{"compound": "chalcopyrite MgSiP2", "space_group": "I-42d", "system": "Sb substituting for P, 1 in 32", "method": "HSE06", "calculated largest gap near EF [eV]": 1.849, "calculated energy of the lowest unoccupied state relative to the highest occupied state [eV]": 1.849, "measured": "undoped MgSiP2 (chalcopyrite, I-42d): band gap = 2.03 eV (298 K, pseudodirect, E perpendicular to c, photoconductivity)"}
{"compound": "AgC4N3", "space_group": "Ima2", "method": "LDA", "calculated largest gap near EF [eV]": 3.301, "calculated energy of the lowest unoccupied state relative to the highest occupied state [eV]": 3.301}
{"compound": "hexagonal LaH3O3", "system": "neutral V_H defect, 28-atom simulation cell", "method": "r2SCANh", "calculated largest gap near EF [eV]": 2.620, "calculated energy of the lowest unoccupied state relative to the highest occupied state [eV]": 2.376, "total spin moment ms of the cell [μ_B]": 1, "maximum spin magnetic moment on a single atom [μ_B]": 0.730}
{"compound": "tetragonal InAl3Sb4", "space_group": "I-42m, No. 121", "system": "neutral Li_i defect, 32-atom simulation cell", "method": "HSE06", "calculated largest gap near EF [eV]": 1.516, "calculated energy of the lowest unoccupied state relative to the highest occupied state [eV]": 0.000}